DFT results

Calculations on gaseous CH3CHO with PBE0-D3(BJ) yield a magnitude of the electric dipole moment, μ of 2.86 D, an orbital energy of the HOMO, ε_HOMO of -7.52 eV, a computed HOMO–LUMO energy gap of 6.77 eV, a zero-point vibrational energy of 145.8 kJ mol⁻¹ and an entropy S°(T) at T = 298 K of 262 J/(mol K).
Calculations on the reaction Hf(NMe2)4 → HfC8H24N4(H)* (in which the surface's O-H bond parts, with what it took from the surface in brackets; Hf(NMe2)4 = tetrakis(dimethylamido)hafnium) at a full inhibitor layer of 3-hexyne (bound by hexyne + H* → C6H11*; 2.5 per nm²) on a-HfO2 slab with 6.7 surface OH per nm² (1.19 nm² supercell, gas pressure 10 Pa) with transition-state theory on r2SCAN+rVV10 (remark: not checked against measurements; a product has no bond to the surface, and might desorb; one patch of a glass that a learned potential made; the product can fall back, so it assumes a further step that takes 1 s; with estimated vibrations) yield a log10 of the site-normalized net reaction rate in s⁻¹ at 150 °C, with competing channels neglected of -18.1, a log10 of the site-normalized net reaction rate in s⁻¹ at 250 °C, with competing channels neglected of -18.6 and a log10 of the site-normalized net reaction rate in s⁻¹ at 350 °C, with competing channels neglected of -18.9.